DFT results

rev-vdW-DF2 predicts that the reaction Rh(EtCp)(cod)* → Rh(EtCp)* + cod* on Rh(211) (cod: 1,5-cyclooctadiene) (remark: the barrier may be far too high, as the path may not begin at the reactant's lowest pose; DFT didn't follow the whole path) has a TS Rh···C distance (bond cleavage) of 2.22 Å, a rigid-slab imaginary frequency at the first-order saddle point, given as a positive number of 14 cm⁻¹, a q_Bader(ads) at the TS of -0.20 e and a zero-point energy contribution to the forward activation barrier of -0.03 eV.